DFT results

Formula & Case & Method & Remark & Result \\
\hline
amorphous HfO$_{2}$ film surface with an areal OH density of 6.7/nm² & reaction O-H* + HfCl4 → O-HfCl3* + HCl at a full inhibitor layer of butanethiol (bound by BuSH + OH* → C4H9S* + H2O; 3.3 per nm²), less one molecule per cell,, 1.19 nm² cell, gas at 10 Pa & transition-state theory on rev-vdW-DF2//r2SCAN+rVV10 & not checked against measurements; one patch of a glass that a learned potential made; the separated products may be too high; with estimated vibrations & Arrhenius-form activation energy for release of the gaseous product from the surface at 250 °C 0.34 eV; log10 of the first-order rate constant for desorption of the gaseous product in s⁻¹ at 250 °C 11.0 \\
SiOCH, modeled as methylated amorphous SiO$_{2}$ with 2.8 Si-CH$_{3}$ and 1.4 OH per nm² & reaction O-H* + Si(nPr)Cl3 → O-Si(nPr)Cl2* + HCl (Si(nPr)Cl3 = trichloro(propyl)silane), 1.45 nm² cell, gas at 10 Pa & transition-state theory on HSE06-D3(BJ)//r2SCAN+rVV10 & not checked against measurements; one patch of a glass that a learned potential made; the slab may have a lower form & Arrhenius-form activation energy for release of the gaseous product from the surface at 250 °C 0.23 eV; log10 of the first-order rate constant for desorption of the gaseous product in s⁻¹ at 250 °C 12.4 \\
amorphous Al$_{2}$O$_{3}$ film surface with an areal OH density of 7.2/nm² & reaction O-H* + MoO2Br2 → O-MoO2Br* + HBr, 1.11 nm² cell, gas at 10 Pa & transition-state theory on rev-vdW-DF2//r2SCAN+rVV10 & not checked against measurements; one patch of a glass that a learned potential made; other bonds change too; the slab has a lower form & Arrhenius-form activation energy for release of the gaseous product from the surface at 250 °C 0.37 eV; log10 of the first-order rate constant for desorption of the gaseous product in s⁻¹ at 250 °C 11.4 \\
amorphous Si$_{3}$N$_{4}$ with surface densities of 4.3 NH$_{2}$ and 4.3 NH per nm² & reaction N-H* + SiMe3(NMe2) → N-SiMe3* + HNMe2 (SiMe3(NMe2) = (dimethylamino)trimethylsilane), 1.16 nm² cell, gas at 10 Pa & transition-state theory on r2SCAN+rVV10 & not checked against measurements; its edge-sharing tetrahedra may be unusually reactive; one patch of a glass that a learned potential made; the slab has a lower form & Arrhenius-form activation energy for release of the gaseous product from the surface at 250 °C 0.39 eV; log10 of the prefactor of desorption of the gaseous product in s⁻¹ at 250 °C 16.0; log10 of the first-order rate constant for desorption of the gaseous product in s⁻¹ at 250 °C 12.3 \\